Relaxed structures from a DFT study of the reaction Mn* + SiCl4(g) → [1 Si in Mn's place, with 2 Cl adsorbed]* + MnCl2(g) at a top Mn atom (originally bonded to 5 O) on bare MnO(100)

They can include metastable forms and reference structures, such as a clean host or a free molecule. Learned potentials proposed many of the starting structures, and made any amorphous part.

A slab (Cl2Mn55O56Si, net moment 5 μB), relaxed in r2SCAN+rVV10 with the first 28 atoms held:
114
Lattice="11.2559 0 0 -4.0993 12.0233 0 0 0 27.5" pbc="T T F"
Mn 9.128 0.386 6.017
O 6.982 0.799 6
Mn 4.816 1.245 6.017
O 2.669 1.659 6.001
Mn 0.503 2.103 6.017
O 9.612 2.517 6
Mn 7.446 2.962 6.017
O 5.299 3.377 6.001
Mn 3.133 3.821 6.017
O 0.987 4.235 6
Mn -1.179 4.68 6.017
O 7.929 5.094 6.001
Mn 5.764 5.538 6.017
O 3.617 5.953 6
Mn 1.45 6.398 6.017
O -0.696 6.812 6.001
Mn 8.394 7.256 6.017
O 6.247 7.67 6
Mn 4.081 8.115 6.016
O 1.934 8.53 6.001
Mn -0.232 8.974 6.017
O -2.378 9.388 6
Mn 6.711 9.833 6.017
O 4.565 10.247 6.001
Mn 2.399 10.691 6.017
O 0.252 11.105 6
Mn -1.914 11.551 6.016
O -4.061 11.965 6.001
O -1.116 4.637 8.144
O 9.178 0.301 8.175
Mn 7.015 0.747 8.177
O 4.85 1.185 8.161
Mn 2.693 1.602 8.179
O 0.535 2.03 8.184
Mn 9.638 2.434 8.153
O 7.497 2.896 8.18
Mn 5.337 3.327 8.166
O 3.169 3.759 8.174
Mn 1.027 4.171 8.164
Mn 7.946 5.051 8.158
O 5.802 5.502 8.187
Mn 3.673 5.894 8.182
O 1.475 6.342 8.176
Mn -0.677 6.779 8.157
O 8.447 7.216 8.219
Mn 6.281 7.617 8.182
O 4.141 8.036 8.21
Mn 1.984 8.487 8.179
O -0.184 8.891 8.221
Mn -2.342 9.334 8.209
O 6.754 9.727 8.219
Mn 4.614 10.184 8.19
O 2.447 10.616 8.187
Mn 0.291 11.056 8.165
O -1.873 11.472 8.19
Mn -4.018 11.886 8.184
Mn -1.178 4.391 10.226
O 7.059 0.721 10.347
Mn 4.893 1.149 10.347
O 5.325 3.254 10.324
O 8.019 5.049 10.277
Mn 1.608 6.265 10.311
O 0.343 11.084 10.331
Mn 9.218 0.277 10.37
O 2.693 1.563 10.374
Mn 0.546 1.974 10.392
O 9.669 2.381 10.36
Mn 7.528 2.894 10.399
Mn 3.198 3.702 10.372
O 1.047 4.164 10.353
Mn 5.93 5.383 10.434
O 3.676 5.848 10.367
Mn 4.166 7.995 10.431
O 1.991 8.396 10.385
Mn -0.113 8.954 10.423
O -2.279 9.266 10.424
O 4.613 10.12 10.374
Mn 2.494 10.588 10.39
Mn -1.833 11.438 10.409
O -4 11.834 10.362
O -0.589 6.667 10.474
Mn 8.39 7.144 10.465
Mn 6.811 9.685 10.465
O 6.322 7.542 10.592
Si -0.676 6.35 12.141
O -1.117 4.769 12.326
O 9.335 0.278 12.541
Mn 7.199 0.708 12.529
O 0.6 2.016 12.543
O 7.487 2.735 12.484
Mn 5.377 3.129 12.512
O 3.121 3.76 12.546
Mn 1.061 4.063 12.528
O 5.851 5.129 12.511
O 0.155 9.213 12.526
O 2.671 10.714 12.546
O 4.763 1.141 12.56
Mn 2.678 1.517 12.556
Mn 3.89 5.67 12.558
O 0.905 6.367 12.592
O -1.924 7.279 12.577
O 3.965 7.716 12.614
Mn 1.983 8.323 12.589
Mn -1.929 9.316 12.642
O 6.58 9.674 12.592
Mn 4.637 10.212 12.575
Mn 0.523 11.149 12.592
O -1.957 11.377 12.573
Mn -3.982 11.743 12.566
Mn 9.731 2.308 12.808
Mn 6.139 7.663 12.8
Mn 7.889 4.736 13.237
Cl 7.187 6.674 14.692
Cl 9.227 3.398 14.901

A slab (Cl2Mn55O56Si, net moment 5 μB), relaxed in r2SCAN+rVV10 with the first 28 atoms held:
114
Lattice="11.2559 0 0 -4.0993 12.0233 0 0 0 27.5" pbc="T T F"
Mn 9.128 0.386 6.017
O 6.982 0.799 6
Mn 4.816 1.245 6.017
O 2.669 1.659 6.001
Mn 0.503 2.103 6.017
O 9.612 2.517 6
Mn 7.446 2.962 6.017
O 5.299 3.377 6.001
Mn 3.133 3.821 6.017
O 0.987 4.235 6
Mn -1.179 4.68 6.017
O 7.929 5.094 6.001
Mn 5.764 5.538 6.017
O 3.617 5.953 6
Mn 1.45 6.398 6.017
O -0.696 6.812 6.001
Mn 8.394 7.256 6.017
O 6.247 7.67 6
Mn 4.081 8.115 6.016
O 1.934 8.53 6.001
Mn -0.232 8.974 6.017
O -2.378 9.388 6
Mn 6.711 9.833 6.017
O 4.565 10.247 6.001
Mn 2.399 10.691 6.017
O 0.252 11.105 6
Mn -1.914 11.551 6.016
O -4.061 11.965 6.001
O 1.466 6.317 8.149
O 9.183 0.319 8.173
Mn 7.018 0.733 8.192
O 4.855 1.158 8.202
Mn 2.703 1.598 8.195
O 0.547 2.033 8.177
Mn 9.644 2.45 8.159
O 7.496 2.894 8.181
Mn 5.336 3.309 8.177
O 3.185 3.759 8.188
Mn 1.031 4.166 8.164
O -1.133 4.633 8.169
Mn 7.946 5.041 8.17
O 5.807 5.46 8.185
Mn 3.678 5.898 8.161
Mn -0.672 6.782 8.152
O 8.454 7.184 8.213
Mn 6.272 7.62 8.174
O 4.109 8.041 8.174
Mn 1.967 8.505 8.161
O -0.213 8.907 8.214
Mn -2.338 9.34 8.204
O 6.777 9.767 8.185
Mn 4.605 10.188 8.174
O 2.42 10.646 8.192
Mn 0.288 11.053 8.181
O -1.837 11.481 8.218
Mn -4.005 11.898 8.184
Mn 1.706 6.276 10.228
Mn -1.133 4.488 10.296
O 6.234 7.573 10.323
O 1.936 8.433 10.285
O 4.671 10.17 10.323
Mn 9.21 0.258 10.36
O 7.059 0.714 10.372
Mn 4.901 1.109 10.395
O 2.76 1.594 10.382
Mn 0.588 1.979 10.373
O 9.67 2.423 10.353
Mn 7.512 2.847 10.388
O 5.384 3.258 10.375
Mn 3.222 3.721 10.395
O 1.008 4.12 10.353
O 8.026 4.998 10.363
Mn 5.817 5.413 10.409
O 3.703 5.833 10.391
Mn 8.369 7.146 10.407
Mn 4.094 8.025 10.401
O -2.295 9.257 10.418
Mn 6.798 9.703 10.399
Mn 2.473 10.493 10.444
O -3.962 11.886 10.369
O -0.607 6.647 10.473
Mn -0.124 8.929 10.465
Mn -1.824 11.416 10.474
O 0.318 10.987 10.573
Si -0.281 6.592 12.141
O 1.335 6.319 12.322
O 9.246 0.206 12.531
Mn 7.112 0.537 12.541
Mn 1.043 4.059 12.523
O 8.045 7.023 12.509
O 4.229 8.065 12.494
Mn 4.765 10.117 12.517
O 2.674 10.526 12.52
O 5.077 1.185 12.594
Mn 2.782 1.62 12.576
O 0.423 2.046 12.558
Mn 9.648 2.225 12.554
O 7.752 2.927 12.567
Mn 5.509 3.193 12.562
O 3.092 3.65 12.557
Mn 8.058 4.996 12.575
O -0.959 5.161 12.594
O 5.728 5.226 12.552
Mn 6.127 7.44 12.578
O -0.604 8.115 12.574
Mn -2.468 8.956 12.637
O 6.922 9.806 12.556
O -1.746 11.666 12.595
Mn -3.882 11.847 12.569
Mn 3.707 5.691 12.807
Mn 0.317 11.179 12.786
Mn 2.273 8.483 13.256
Cl 0.742 9.843 14.714
Cl 2.968 6.674 14.879

A slab (Cl2Mn55O56Si, net moment 5 μB), relaxed in r2SCAN+rVV10 with the first 28 atoms held:
114
Lattice="11.2559 0 0 -4.0993 12.0233 0 0 0 27.5" pbc="T T F"
Mn 9.128 0.386 6.017
O 6.982 0.799 6
Mn 4.816 1.245 6.017
O 2.669 1.659 6.001
Mn 0.503 2.103 6.017
O 9.612 2.517 6
Mn 7.446 2.962 6.017
O 5.299 3.377 6.001
Mn 3.133 3.821 6.017
O 0.987 4.235 6
Mn -1.179 4.68 6.017
O 7.929 5.094 6.001
Mn 5.764 5.538 6.017
O 3.617 5.953 6
Mn 1.45 6.398 6.017
O -0.696 6.812 6.001
Mn 8.394 7.256 6.017
O 6.247 7.67 6
Mn 4.081 8.115 6.016
O 1.934 8.53 6.001
Mn -0.232 8.974 6.017
O -2.378 9.388 6
Mn 6.711 9.833 6.017
O 4.565 10.247 6.001
Mn 2.399 10.691 6.017
O 0.252 11.105 6
Mn -1.914 11.551 6.016
O -4.061 11.965 6.001
Mn 9.634 2.436 8.147
O -1.141 4.646 8.146
O 9.174 0.302 8.172
Mn 7.022 0.752 8.182
O 4.867 1.181 8.153
Mn 2.706 1.601 8.169
O 0.542 2.026 8.176
O 7.494 2.913 8.183
Mn 5.336 3.325 8.171
O 3.176 3.76 8.178
Mn 1.027 4.172 8.164
Mn 7.945 5.054 8.188
O 5.805 5.506 8.188
Mn 3.654 5.894 8.175
O 1.473 6.339 8.177
Mn -0.672 6.779 8.16
O 8.438 7.205 8.23
Mn 6.271 7.628 8.173
O 4.14 8.035 8.212
Mn 1.983 8.479 8.188
O -0.184 8.89 8.218
Mn -2.337 9.337 8.204
O 6.755 9.725 8.214
Mn 4.612 10.187 8.193
O 2.451 10.617 8.192
Mn 0.301 11.052 8.164
O -1.865 11.473 8.185
Mn -4.019 11.881 8.177
Mn -1.119 4.368 10.227
Mn 4.906 1.14 10.332
Mn 0.567 1.973 10.344
O 9.651 2.383 10.327
O 5.339 3.236 10.337
O 1.03 4.149 10.342
Mn 1.59 6.215 10.339
O 0.361 11.075 10.332
O -3.999 11.808 10.341
Mn 9.229 0.291 10.373
O 7.071 0.745 10.363
O 2.742 1.546 10.351
Mn 7.536 2.898 10.421
Mn 3.156 3.69 10.398
O 7.978 5.055 10.371
Mn 5.85 5.397 10.379
O 3.656 5.833 10.356
Mn 4.142 7.997 10.438
O 1.989 8.379 10.389
Mn -0.102 8.946 10.422
O -2.276 9.277 10.414
O 4.602 10.128 10.378
Mn 2.5 10.59 10.403
Mn -1.824 11.431 10.396
O -0.588 6.665 10.463
Mn 8.369 7.179 10.453
Mn 6.798 9.693 10.466
O 6.298 7.559 10.607
Si -0.695 6.349 12.128
O -1.24 4.802 12.295
O 0.64 1.891 12.411
O 5.777 5.096 12.443
Mn 7.198 0.747 12.541
Mn 2.709 1.498 12.526
Mn 5.374 3.122 12.518
O -1.923 7.313 12.55
O 0.18 9.204 12.528
Mn -3.948 11.771 12.542
O 9.324 0.309 12.552
O 4.839 1.15 12.574
O 7.636 2.792 12.595
O 3.07 3.73 12.568
Mn 3.833 5.638 12.56
O 0.873 6.328 12.602
O 3.936 7.669 12.626
Mn 1.977 8.284 12.595
Mn -1.899 9.329 12.641
O 6.558 9.708 12.602
Mn 4.64 10.275 12.587
O 2.68 10.742 12.553
Mn 0.545 11.145 12.591
O -1.9 11.369 12.562
Mn 9.776 2.314 12.841
Mn 1.004 3.973 12.839
Mn 7.859 4.901 12.789
Mn 6.083 7.714 12.805
Cl 7.212 6.572 14.568
Cl -0.427 3.368 14.808

A slab (Cl2Mn55O56Si, net moment 5 μB), relaxed in r2SCAN+rVV10 with the first 28 atoms held:
114
Lattice="11.2559 0 0 -4.0993 12.0233 0 0 0 27.5" pbc="T T F"
Mn 9.128 0.386 6.017
O 6.982 0.799 6
Mn 4.816 1.245 6.017
O 2.669 1.659 6.001
Mn 0.503 2.103 6.017
O 9.612 2.517 6
Mn 7.446 2.962 6.017
O 5.299 3.377 6.001
Mn 3.133 3.821 6.017
O 0.987 4.235 6
Mn -1.179 4.68 6.017
O 7.929 5.094 6.001
Mn 5.764 5.538 6.017
O 3.617 5.953 6
Mn 1.45 6.398 6.017
O -0.696 6.812 6.001
Mn 8.394 7.256 6.017
O 6.247 7.67 6
Mn 4.081 8.115 6.016
O 1.934 8.53 6.001
Mn -0.232 8.974 6.017
O -2.378 9.388 6
Mn 6.711 9.833 6.017
O 4.565 10.247 6.001
Mn 2.399 10.691 6.017
O 0.252 11.105 6
Mn -1.914 11.551 6.016
O -4.061 11.965 6.001
O 9.174 0.301 8.16
Mn 7.019 0.756 8.174
O 4.853 1.184 8.184
Mn 2.704 1.604 8.189
O 0.558 2.038 8.176
Mn 9.649 2.454 8.155
O 7.482 2.905 8.178
Mn 5.33 3.33 8.188
O 3.178 3.77 8.188
Mn 1.025 4.176 8.179
O -1.121 4.63 8.194
Mn 7.967 5.031 8.178
O 5.815 5.49 8.194
Mn 3.666 5.894 8.182
O 1.487 6.339 8.191
Mn -0.665 6.755 8.154
O 8.449 7.188 8.212
Mn 6.262 7.612 8.184
O 4.121 8.039 8.203
Mn 1.982 8.473 8.189
O -0.187 8.896 8.178
Mn -2.359 9.335 8.185
O 6.751 9.742 8.175
Mn 4.603 10.185 8.166
O 2.415 10.615 8.183
Mn 0.286 11.096 8.155
O -1.854 11.467 8.197
Mn -4.007 11.904 8.177
Mn 9.21 0.251 10.332
O 7.031 0.723 10.336
O 9.664 2.351 10.296
Mn -0.122 9.011 10.27
O 4.626 10.135 10.325
O -3.962 11.872 10.34
Mn 4.875 1.122 10.401
O 2.737 1.554 10.374
Mn 0.586 1.973 10.379
Mn 7.5 2.842 10.396
O 5.339 3.294 10.376
Mn 3.195 3.7 10.407
O 1.054 4.139 10.378
Mn -1.127 4.446 10.386
O 8.013 4.998 10.358
Mn 5.867 5.423 10.426
O 3.684 5.859 10.39
Mn 1.618 6.256 10.363
O -0.554 6.689 10.438
Mn 8.38 7.147 10.393
Mn 4.135 8.023 10.446
O 1.987 8.402 10.444
O -2.342 9.229 10.394
Mn 6.808 9.68 10.362
Mn 2.48 10.569 10.355
Mn -1.831 11.379 10.441
O 6.294 7.556 10.49
O 0.317 11.035 10.45
Si -0.536 6.959 12.115
O -0.277 8.574 12.327
O 6.684 9.758 12.435
O 2.676 10.639 12.436
O 9.298 0.267 12.52
Mn 7.059 0.666 12.535
O 0.747 1.901 12.545
O 7.402 2.729 12.538
O -1.183 4.136 12.492
O -2.117 6.768 12.464
Mn 4.704 10.229 12.515
Mn -3.909 11.8 12.528
O 4.808 1.109 12.588
Mn 2.769 1.507 12.564
Mn 9.708 2.215 12.55
Mn 5.387 3.232 12.574
O 3.258 3.805 12.576
Mn 0.934 4.044 12.579
Mn 8.133 4.864 12.59
O 5.991 5.428 12.573
Mn 3.874 5.727 12.582
O 0.827 6.194 12.591
O 3.996 7.767 12.64
O -1.829 11.278 12.599
Mn 6.149 7.608 12.79
Mn 2.058 8.579 12.786
Mn -2.4 9.216 12.806
Mn 0.332 11.058 12.791
Cl 7.599 8.075 14.682
Cl 0.994 9.746 14.738
